First-principles data

According to evGW@r²SCAN, Ga3AlAs2Sb2 (space group Pmm2) has a calculated electronic band gap of 0.9 eV.
At the HSE06 level, In2AlGaSe6 (space group P1) shows a calculated electronic band gap of 2.0 eV.